With HSE06, we obtain for a neutral Bi vacancy in CaMg2PBi (P3m1) (45-atom cell, from the pure elements) (remark: doubtful: it includes the strain energy of another functional's geometry) a defect formation energy of 2.70 eV.
Calculations on the neutral point defect Hᵢ in Ru (#166) (36-atom supercell, referenced to the pure elements) with HSE06 (remark: doubtful: it includes the strain energy of another functional's geometry) yield a defect formation energy of 0.13 eV.
Calculations on the neutral point defect V_B (site 3 of 7) in AsB₇P₄Sb₂ (#8) (42-atom supercell, referenced to the pure elements) with r²SCAN yield a defect formation energy of 2.31 eV.
With PET-OMat-S (machine-learned potential), we obtain for a neutral Cr-on-Cu antisite (next to 12 Cu) in CrCu7 (Fm-3m) (32-atom cell, Cu-rich) a defect formation energy of -0.07 eV.
With vdW-DF3-opt2, we obtain for the neutral point defect Sn_Ca (8-fold site) in Ca₂S₄Sn (#40) (28-atom supercell, referenced to the pure elements) (remark: doubtful: it includes the strain energy of another functional's geometry) a defect formation energy of 3.65 eV.
With BEEF-vdW, we obtain for the neutral point defect V_Ni (site 2 of 7) in CoCuNi₁₄ (#38) (48-atom supercell, referenced to the pure elements) (remark: doubtful: it includes the strain energy of another functional's geometry) a defect formation energy of 1.07 eV.
With r2SCAN+D3(BJ)-ATM+SOC, we obtain for the neutral point defect Ti_Te in a sheet of ordered Zr₀.₅Ti₀.₅SeTe (36-atom supercell, referenced to the pure elements) (remark: doubtful: it includes the strain energy of another functional's geometry) a defect formation energy of 2.46 eV.
Calculations on a neutral V vacancy in AlVO4 (Pnc2) (24-atom cell, from the pure elements) with r²SCAN yield a defect formation energy of 14.95 eV.